Simulation summary

Within SG4, MgLu2 [P6_3/mmc] (with the lattice vectors of Lu2In) is found to have a density of states within about 0.2 eV of the Fermi level of 1.202 states/eV per atom.

MAX-phase GaMo2C was studied in AM05, where its density of states within about 0.2 eV of the Fermi level equals 0.545 states/eV per atom.

Within PET-OMat-S (machine-learned potential), CuAlSTe [I212121] is found to have a volume of 23.0 Å³ per atom.

Within DFT-PBEsol, GaAgMn [P6_3/mmc] is found to have a volume of 15.1 Å³ per atom.

Within DFT-r2SCAN, SrCaTi2O6 [R3] is found to have a formation energy of -3.37 eV per atom.

Al2BP2As [I-4m2] (uniaxial strain ε = +2% along [100]) was studied in PBEsol+D3(BJ), where its volume equals 18.0 Å³ per atom.

Within DFT-PBEsol, AgCaCl3 [P-31m] is found to have an elastic constant C33 of 21.56 GPa, an elastic constant C44 of 2.52 GPa, a Poisson's ratio (Hill average) of 0.381, a longitudinal speed of sound in a polycrystal of 2.838 km/s, a transverse speed of sound in a polycrystal of 1.244 km/s and an elastic Debye temperature of 141.8 K.

Within DFT-PBEsol, Ga3AlP4 [P3m1] (+5.4% shear, axes [0001] and [1-100]) is found to have an energy relative to the unstrained cell of 7.358 meV/atom and a shear stress of 2.151 GPa.

NiHfP [P-6m2] was studied in LDA (VWN), where its density of states within about 0.2 eV of the Fermi level equals 0.549 states/eV per atom and its mean Fermi velocity equals 4.282 10⁵ m/s.

Zn4Hg2Se3Te3 [P3m1] was studied in r²SCAN+rVV10, where its volume equals 27.3 Å³ per atom.

Within DFT-PBEsol, Ca4TaNbN6 [C2] is found to have a volume of 12.6 Å³ per atom.

Within N12, Al4Ga3Ba [P4/mmm] is found to have a volume of 20.1 Å³ per atom.

GaCsGeSeS3 [P1] was studied in DFT-r2SCAN, where its formation energy equals -0.81 eV per atom.

Within DFT-r2SCAN, LaSbS2F2 [Pmn2_1] (biaxially strained by +0.75% in the (001) plane) is found to have a lattice constant a of 3.995 Å, a lattice constant b of 7.013 Å, a lattice constant c of 8.569 Å, a density of 5.017 g/cm³, a mean distance to the nearest neighbour of 2.434 Å and a shortest distance from La to its first shell of neighbours of 2.377 Å.

Within HISS, IrRuBaGe2 [F222] is found to have a volume of 20.6 Å³ per atom.

Within MACE-MPA-0 (machine-learned potential), MoSiB4 [P6/mmm] is found to have a shear modulus (Hill average) of 51.13 GPa, a Young's modulus (Hill average) of 140.5 GPa, an elastic constant C11 of 408.1 GPa, an elastic constant C12 of 90.53 GPa, an elastic constant C13 of 69.89 GPa and an elastic constant C33 of 395.9 GPa.